{"compound": "hexagonal ZnTe", "space_group": "P63mc", "system": "under biaxial strain of -2.4% in the (10-10) plane", "experiment": "unstrained ZnTe (phase not stated): hole mass = 0.6 m_e (weighted average)", "method": "r2SCAN meta-GGA", "hole mass (harmonic mean over directions) [m_e]": 0.295, "energy relative to the unstrained cell [meV/atom]": 10.62, "mean in-plane stress, positive in tension [GPa]": -2.473}
{"compound": "Nb3AlN2", "space_group": "P63/mmc", "method": "r2SCAN meta-GGA", "calculated band gap [eV]": 0.00}
{"compound": "O", "space_group": "P42/mnm", "system": "at 3 GPa", "method": "r2SCAN meta-GGA", "largest spin moment on one atom [μB]": 0.660}
{"compound": "GaAl2Sb3", "space_group": "P3m1", "method": "GLLB-SC", "mean electron mass [m_e]": 0.07}
{"compound": "Ag2Zn2AlGaSe6", "space_group": "P1", "method": "DFT (PBEsol)", "lowest optical phonon at the zone centre (negative if imaginary) [cm⁻¹]": 33.87}
{"compound": "La2Ni2Au", "space_group": "Cmmm", "system": "under biaxial strain of -0.8% in the (001) plane", "method": "DFT (PBEsol)", "volume [Å³/atom]": 20.4}
{"compound": "Re3Ge", "space_group": "Pm-3n", "method": "r2SCAN meta-GGA", "volume [Å³/atom]": 14.7}
{"compound": "MgScNO", "space_group": "Pbcm", "system": "under an applied pressure of 6 GPa", "method": "r2SCAN meta-GGA", "mean electron mass [m_e]": 0.65}
{"compound": "InGa3N2As2", "space_group": "Cm", "system": "under an applied pressure of 3 GPa", "method": "HSE06 hybrid DFT", "calculated band gap [eV]": 0.00}
{"compound": "TiRuPtCu", "space_group": "Pmmm", "system": "under an applied pressure of 6 GPa", "method": "DFT (PBEsol)", "volume [Å³/atom]": 13.2}
{"compound": "GdCdAsO", "space_group": "P4/nmm", "method": "MACE-MPA-0 (machine-learned potential)", "shear modulus (Hill average) [GPa]": 22.95, "Young's modulus (Hill average) [GPa]": 62.72, "elastic constant C11 [GPa]": 140.2, "elastic constant C12 [GPa]": 63.41, "elastic constant C13 [GPa]": 51.67, "elastic constant C33 [GPa]": 103.5}
{"compound": "Al7Sb5As2", "space_group": "R3m", "system": "under an applied pressure of 1.5 GPa", "method": "r2SCAN meta-GGA", "calculated smallest direct gap [eV]": 0.899}
{"compound": "Rb2PdH6", "space_group": "Fm-3m", "system": "under biaxial strain of -1% in the (001) plane", "method": "r2SCAN meta-GGA", "remark": "doubtful", "mean electron mass [m_e]": 0.69}
{"compound": "MgCu2SiS2TeSe", "space_group": "Cc", "method": "r2SCAN-L", "remark": "doubtful: it includes the strain energy of another functional's geometry", "energy of formation [eV/atom]": -0.47}
{"compound": "Ga2SiO5", "space_group": "Pnma", "method": "r2SCAN meta-GGA", "hole mass (harmonic mean over directions) [m_e]": 2.983}
{"compound": "Au2Pt7", "space_group": "P-31m", "system": "same cell size and shape as Ru2Pt7", "method": "MACE-MPA-0 (machine-learned potential)", "bulk modulus [GPa]": 300}
{"compound": "TaMo4S6Se4", "space_group": "P3m1", "method": "r2SCAN+rVV10", "density of states within about 0.4 eV of the Fermi level [states/eV per atom]": 0.466}
{"compound": "CoPtAs", "space_group": "P4/nmm", "system": "same cell size and shape as CoNiAs", "method": "DFT (PBEsol)", "density of states within about 0.2 eV of the Fermi level [states/eV per atom]": 0.248}
{"compound": "HgPb4S5", "space_group": "R-3m", "method": "r2SCAN meta-GGA", "density [g/cm³]": 7.763, "mean distance to the nearest neighbour [Å]": 2.927, "lattice constant a [Å]": 4.174, "lattice constant c [Å]": 50.60, "mean distance from the Hg site to its 6 nearest neighbours [Å]": 2.825}
{"compound": "Pt2NiRu3", "space_group": "R3m", "method": "r2SCAN meta-GGA", "density of states within about 0.2 eV of the Fermi level [states/eV per atom]": 1.153}
{"compound": "Cu2CdSnS3Se", "space_group": "Cc", "method": "DFT (PBEsol)", "calculated band gap [eV]": 0.00}
{"compound": "TiAu4", "space_group": "I4/m", "system": "+3% axial strain in the [110] direction", "method": "DFT (PBEsol)", "density of states within about 0.2 eV of the Fermi level [states/eV per atom]": 0.580, "energy relative to the unstrained cell [meV/atom]": 4.336, "uniaxial stress, positive in tension [GPa]": 2.700}
{"compound": "AuSn4P2", "space_group": "C2/m", "method": "SevenNet-0 (machine-learned potential)", "energy of formation [eV/atom]": -0.08}
{"compound": "Mn2S3", "space_group": "R-3c", "system": "under biaxial strain of -0.5% in the (0001) plane", "method": "PBEsol+DMFT", "largest lasting moment of a d shell in the paramagnet [μB]": 2.110, "largest instantaneous moment of a d shell [μB]": 2.676}